Computed values

When the gas-phase reaction Mg(OEt)2 → Mg(OEt) + OEt is calculated with a collision-limit estimate on CCSD(T)//PBE0-D3(BJ) (remark: not checked against measurements), the maximum possible log10 k∞ at 200 °C, k∞ in s⁻¹ is -25.3, the maximum possible log10 k∞ at 300 °C, k∞ in s⁻¹ is -17.6 and the maximum possible log10 k∞ at 400 °C, k∞ in s⁻¹ is -12.1.
When the band of the skeletal bend at CH2 bonded to C and N (mixed with the antisymmetric Hf-N stretch of N bonded to two C and Hf; skeletal bend at N bonded to two C and Hf; one mode per cell) at the reacting site after the step N-H* + Hf(NEtMe)4 → N-Hf(NEtMe)3* + HNEtMe on AlN(10-10) surface with each top-layer Al capped by one NH2 and each top-layer N by one H (0.9 nm² surface cell) is calculated with rev-vdW-DF2 (remark: not checked against measurements; the product may have lower forms), the surface-normal component of the infrared intensity per cell is 1.9 km/mol.
When Si–Cl cleavage of SiCl3-Cl by F⁻ (in water) (microsolvated by 3 extra waters, 1 mol/L etchant, associative route) is calculated with DLPNO-CCSD(T)/CBS//B3LYP-D4 plus ωB97M-V/SMD solvation (remark: this method missed its lab check), the ΔGRC relative to isolated reactants (T = 25 °C) is 40.7 kJ mol⁻¹, the G_rel of the intermediate (adduct, 25 °C, separated reactants as reference) is -32.8 kJ mol⁻¹, the Gibbs free energy of TS2 (Si–Cl bond cleavage) relative to the separated reactants at 25 °C is -18.3 kJ mol⁻¹ and the G(product complex) − G(separated reactants) at 25 °C is -62.6 kJ mol⁻¹.
We ran r2SCAN+rVV10 on a shorted capacitor of tetragonal (P4mm) BaTiO3 (001) between Cr(001) electrodes (17 cation planes thick, ending in TiO2, bcc Cr strained to fit the film, abrupt single-domain model) (remark: not checked against measurements) and found that its relative change in out-of-plane lattice spacing from bulk to film center at the same in-plane lattice is -0.8 % and its mean cation–anion relative polar displacement along the plane normal in the bulk is 0.14 angstrom.
We ran ωB97M-V//PBE0-D3(BJ) on the gas-phase reaction Y(NiPr2)3 → Y(NHiPr)(NiPr2)2 + propene (remark: not checked against measurements) and found that its ΔrH(298 K) is 81.2 kJ mol⁻¹, its G(products) − G(reactants) at 298 K and 1 bar is 20 kJ mol⁻¹, its G(products) − G(reactants) at 500 K and 1 bar is -22 kJ mol⁻¹ and its G(products) − G(reactants) at 700 K and 1 bar is -63 kJ mol⁻¹.
When the aqueous cleavage of the Ge-Ge bond of Ge(SiH3)2(OH)-GeH3 (a cluster model of SiGe) by OH⁻ (3 further explicit waters, etchant at 1 mol/L, associative path) is calculated with ωB97M-V/SMD//B3LYP-D4 (remark: this method missed its lab check; ωB97M-V's barriers for Ge and SiGe are far above those from measured etch rates), the overall free-energy barrier ΔG‡ (25 °C, largest climb from the reactants or any earlier minimum) is 91.9 kJ mol⁻¹, the log₁₀(k_TST/s⁻¹) per bond (25 °C, [etchant] = 1 M) is -3.3 and the log10 of the dilute-limit bimolecular TST rate constant per bond in M⁻¹ s⁻¹ at 25 °C is -3.3.
We ran r2SCAN-D4/SMD//B3LYP-D4 with no outer waters on the ligand-exchange equilibrium [Zr(OH)2(H2O)6]²⁺ + H2O2 ⇌ [Zr(O2)(H2O)6]²⁺ + 2 H2O in water (ligand, in any protonation state: peroxide) (remark: not checked against measurements, and ωB97M-V/SMD's mean absolute error on binding constants is 8.1 log units) and found that its log Keq at 25 °C is 6.7.
We ran binary-encounter-Bethe (BEB) theory on Hartree-Fock orbitals with an ωB97M-V threshold on gaseous WO2 (name: tungsten dioxide) (remark: not checked against measurements; Hartree-Fock's electronic state may differ from DFT's; spin-contaminated) and found that its electron-impact ionisation rate coefficient for Maxwellian electrons at kT = 2 eV is 2.7e-16 m³/s, its electron-impact ionisation rate coefficient for Maxwellian electrons at kT = 3 eV is 1.8e-15 m³/s, its electron-impact ionisation rate coefficient for Maxwellian electrons at kT = 5 eV is 1e-14 m³/s and its electron-impact ionisation rate coefficient for Maxwellian electrons at kT = 10 eV is 5e-14 m³/s.
When thermal ALD of TaSi2 on Si-terminated TaSi2(10-12) from TaI5, then Si3H8 (doses: 10 Pa for 2 s then 100 Pa for 10 s, with 5 s purges) is calculated with a mean-field microkinetic model on RPBE//rev-vdW-DF2 (worse than guessing on published processes) (remark: this model missed its lab check; growth from the precursor alone may be false; saturation is unsure, as dense layers rebuild the surface), the bottom of the ALD process temperature window, scan of 50–400 °C is 350 °C and the T_max of the ALD window (temperature scan from 50 to 400 °C) is 400 °C.
We ran optB86b-vdW on bilayer 1T-SnS2 with antiparallel AbC–CbA stacking order (+2% equibiaxial strain, bottom-up stacking notation, uppercase anions) (remark: not checked against measurements; sensitive to the choice of valence shells) and found that its energy referenced to the AbC AcB stacking order is 93.08 meV per unit cell and its interlayer gap Δz between the interfacial atomic planes is 3.702 angstrom.
We ran harmonic transition-state theory on r2SCAN+rVV10//rev-vdW-DF2 on the surface reaction SiH3SiH2(a) → SiH3(a) + SiH2(a) on (Sc,Si)-terminated ScSi(010) in the c < a < b axis convention (remark: the same calculation in rev-vdW-DF2 missed its lab check on barriers; the program warned about an electronic state) and found that its log10(k_rev/s⁻¹) at 300 °C, per site at unit coverages is 5.3.
When the reaction Si-O + NH3 → Si-NH2 + H-O of one molecule with one Si-O bond in amorphous Al2SiO5 network (at one 1.66 Å bond picked as typical, with the attacked Si bonded to 4 O, and the leaving O to 1 Si and 2 Al at angles of 106° and 116° to the bond, with the molecule beside it, before it reacts) is calculated with r2SCAN+rVV10 (remark: a learned potential made the glass; other bonds change too), the interatomic distance from the attacked Si center to the leaving-group O is 1.68 angstrom, the distance between the attacked Si and the N of the molecule is 3.51 angstrom, the distance between the N of the molecule and the transferred H is 1.03 angstrom and the r(leaving O···transferred H) is 2.77 angstrom.
We ran DFT (r2SCAN) on an In atom (bonded to 6 O at 2.12 to 2.61 Å) in amorphous In-Ga mixed oxide with a molar In-to-Ga ratio of 3:1 (quenched sample no. 3, free of defects) (remark: such values missed their lab check, which had only other elements; a learned potential made the glass) and found that its C_Q(¹¹⁵In) is 122 MHz and its electric field gradient asymmetry parameter is 0.89.
When an isolated pair of neutral H and Pt atoms (lowest electronic state found, relative to the separate atoms) is calculated with scalar-relativistic CCSD(T) (remark: not checked against measurements; lacks spin-orbit coupling, which matters here), the pair potential V(r) at r = 0.45 Å is 180.3 eV, the pair potential V(r) at r = 0.5 Å is 130.8 eV, the pair potential V(r) at r = 0.6 Å is 70.48 eV, the pair potential V(r) at r = 0.7 Å is 38.46 eV, the pair potential V(r) at r = 0.8 Å is 20.54 eV and the pair potential V(r) at r = 0.9 Å is 10.14 eV.
We ran HSE06 on r2SCAN geometries on an In atom (bonded to 4 O; 3.27 Å from the defect) at an O vacancy (charge +2; the missing O was bonded to 3 In; nearest metals In at 2.2 Å, In at 2.4 Å, In at 2.6 Å, In at 3.2 Å and Zn at 3.3 Å) in amorphous In-Zn mixed oxide with a molar In-to-Zn ratio of 2:1 (remark: such values missed their lab check, which had only other elements; a learned potential made the glass) and found that its C_Q(¹¹⁵In) is -250 MHz.
We ran optB88-vdW//rev-vdW-DF2 on the conversion of adsorbed NiCl2 and adsorbed SiI3 into adsorbed NiCl and adsorbed SiClI3 on Ni/Si-terminated NiSi(111) (remark: this method puts whole depositions too far uphill) and found that its reaction energy for separately adsorbed reactants and products is 0.95 eV.
When gaseous Fe(NO) (name: nitrosyliron) is calculated with PBE0-D3(BJ)//ωB97X-D3(BJ) (remark: not checked against measurements; a ground state's spin is unsure), the vertical IE is 7.37 eV, the IE_ad is 7.24 eV, the vertical electron affinity is 1.19 eV and the adiabatic EA is 1.23 eV.
When Ca-doped polar orthorhombic Hf0.5Zr0.5O2 (Pca2₁) with Ca on 3.12% of cation sites and charge-compensating vacancies on 1.56% of O sites (ε = +3% (biaxial), (001) film, Zr16Hf15CaO63 SQS supercell, uniform P reversal along the tetragonal-mediated path) is calculated with DFT-PBEsol (remark: not checked against measurements; the tetragonal structure is no minimum here, so the path may pass by others), the energy of the switched state referenced to the as-built state, dopants staying on the same sites is 9.9 meV per formula unit and the Ps along c (ΔP/2) is 37.9 μC/cm2.
When the polar Pca2₁ phase of HfO2 with 6.25 cat.% Si ((111) film, +2% epitaxial strain, one Hf30Si2O64 SQS supercell) is calculated with r2SCAN+rVV10 (remark: the polar phase is strongly distorted), the density is 9.933 g/cm³ and the effective frequency of the polar phonons is 266 cm^-1.
When the reaction cyclo[CH(Si)CHCHCHCH]* → (Cp)* + Si* on Si-terminated TiSi(210) (axes b < c < a) is calculated with RPBE//rev-vdW-DF2 (remark: not checked against measurements), the reaction energy for separately adsorbed reactants and products is -0.58 eV.
When a single Ta adatom at a densely packed step edge of Mo(110) is calculated with DFT-PBEsol (remark: the same calculation in r2SCAN+rVV10 missed its lab check on barriers), the upper-terrace diffusion barrier (hopping) is 0.562 eV, the hop barrier for an adatom attached at the step's foot, moving along the step is 0.629 eV, the descent saddle-point energy for the hop mechanism, relative to the upper-edge adsorption site is 1.712 eV, the EES (hopping), descent saddle relative to terrace saddle is 1.545 eV, the exchange barrier for interlayer transport down the step, measured from the upper-edge site is 0.638 eV and the additional step-edge barrier for exchange descent, taken as descent saddle energy minus terrace saddle energy is 0.471 eV.
When magnesium on the silicon site (Mg_Si) in low quartz (SiO2) (total spin moment of 0 μB in the 0 charge state and 1 μB in the -1 charge state) is calculated with HSE06 + one-dimensional multiphonon theory (remark: it has rearranged away from the named sites; a lower electronic state was found; one vibration describes it poorly; near or past the s-wave limit, so it only shows fast capture; such values missed their lab check badly, and real capture can be far faster), the hole trapping cross-section at 300 K, direct multiphonon mechanism, trap charge -1 before capture is 1.1e-13 cm², the hole trapping cross-section at 150 K, direct multiphonon mechanism, trap charge -1 before capture is 1.6e-13 cm², the hole trapping cross-section at 450 K, direct multiphonon mechanism, trap charge -1 before capture is 1.1e-13 cm², the direct multiphonon rate coefficient for hole capture at T = 300 K into the defect with initial charge q = -1 is 6.5e-07 cm³/s and the activation energy of the hole capture cross section near 300 K for charge state -1 is -0.01 eV.
We ran r2SCAN-D4//ωB97X-D3(BJ) on gaseous RhOI2⁺ (triplet, rearranged, cation of: diiodooxorhodium) (remark: the singlet is spin-contaminated, so the true gap is probably about twice this) and found that its singlet energy relative to the triplet (without ZPE) is 0.32 eV.
We ran r2SCAN+rVV10 on Si(100)-(2×1) with one Cl on each dimer atom and adsorbed SiH2I2 (coverage 0.85 × 10¹⁴ cm⁻², molecular state) (remark: at best metastable, as a reacted form is lower in r2SCAN+rVV10) and found that its Bader charge on the adsorbate (net, positive for electron loss) is 0.03 e and its vacuum-level change caused by the adsorbate is 0.04 eV.
When the reaction Cl(g) → Cl(surface) on initially bare InP(110), after adsorbing 16.3 Cl per nm² (1.47 nm² cell) is calculated with rev-vdW-DF2//r2SCAN+rVV10 (remark: r2SCAN+rVV10 missed its lab check on metals; a rebuilt layer, which a real surface needn't reach), the mean reaction energy between zero coverage and this coverage is -2.87 eV.
When BHN(C(CH3)(NCH3))(CH3) on Co(0001) is calculated with optB88-vdW//rev-vdW-DF2 (remark: the same calculation in rev-vdW-DF2 missed its lab check), the formation energy referenced to gas-phase BH3, NH3, CH4 and H2 is 1.38 eV.
When Rh(acac) adsorbed on Al/Rh-terminated RhAl(110) (acac: acetylacetonate) is calculated with rev-vdW-DF2 (remark: this method missed its lab check), the E_f (vs. Rh(s), CH4(g), H2O(g), H2(g)) is 4.77 eV.
When O vacancy in amorphous In–Ga–Zn–O with a cation ratio In:Ga:Zn of 3:2:1 (174-atom supercell, sample 4) is calculated with DD-PBE0 (remark: a learned potential made the glass; not checked against measurements), the depth of the thermodynamic transition level ε(+2/0) below the CBM, using the most stable site for each charge is -0.11 eV.
We ran hybrid DFT (HSE06) on cobalt on the hafnium site (Co_Hf) in ordered Hf0.5Zr0.5O2 in Pc (ordered alloy, ground-state structure in each charge state) (remark: not checked against measurements) and found that its relaxation volume ΔV_rel of the -1 charge state, Fermi energy at the valence band edge is -0.8 Å³ and its relaxation volume for q = -1, EF at the CBM is -2.5 Å³.
We ran ωB97M-V//ωB97X-D3(BJ) on the dissociative (e,2e) ionization of gas-phase GeCl(OH)2 to OH⁺ and neutral GeCl(OH) (remark: not checked against measurements) and found that its thermochemical onset at 0 K is 14.98 eV.
When an O atom (bonded to 1 In and 2 Ga; 3.13 Å from the defect) at an O vacancy holding one H (charge +1; as H on metal; the missing O was bonded to 3 In and 1 Ga; nearest metals In at 1.9 Å, In at 2.5 Å, In at 2.6 Å, Ga at 2.7 Å and Zn at 3.0 Å) in amorphous In-Ga-Zn oxide (In:Ga:Zn = 1:2:1) is calculated with LAK on r2SCAN geometries (remark: such values missed their lab check; a learned potential made the glass; includes a lasting rearrangement of the glass), the ¹⁷O C_Q is 4.98 MHz.
We ran DFT (LDA) on Mo-doped t-HfO2 (P42/nmc) with 12.5% of cation sites substituted and 6.25% of cation sites vacant for charge compensation (no applied stress, one SQS realization with cell contents Hf26Mo4O64) (remark: the same calculation in r2SCAN+rVV10 missed its lab check; the tetragonal cell is distorted, and is tetragonal only on average; the atoms moved further after the cell was relaxed, which leaves some stress) and found that its average clamped static dielectric constant is 35.2, its minimum principal static dielectric constant (clamped, constant strain) is 23.0, its ε2^S (static, ε1^S ≤ ε2^S ≤ ε3^S, principal values) is 30.8 and its largest principal static dielectric constant at fixed strain is 51.9.